Calculated properties

At the Eliashberg theory (on r²SCAN's linear response, with PBEsol's spin-orbit correction) level, cubic ThAs (space group Fm3̄m) shows a Sommerfeld coefficient γ (r2SCAN, SOC-corrected where applicable) of 4.67 mJ/(mol K²), an anisotropic Eliashberg Tc with the r2SCAN functional (incl. SOC correction, if any) of 0.3 K, an electron-phonon coupling constant of 0.41, a superconducting transition temperature from isotropic Eliashberg theory of 0.3 K, a r2SCAN London penetration depth λL in the clean limit, including any SOC correction of 44 nm and a clean-limit coherence length (r2SCAN, with any SOC correction) of 2396 nm. At the r2SCAN meta-GGA level, tetragonal ScMg₂Zn (space group I4/mmm) shows a ΔEf of -0.2 eV atom⁻¹. At the DFT (PBEsol) level, Li2PtIn (space group F-43m) shows a magnetic moment of 0.0 μB per atom. According to r2SCAN meta-GGA, Ba7Au5 (space group C2/m) has a magnetic moment of 0.0 μB per atom.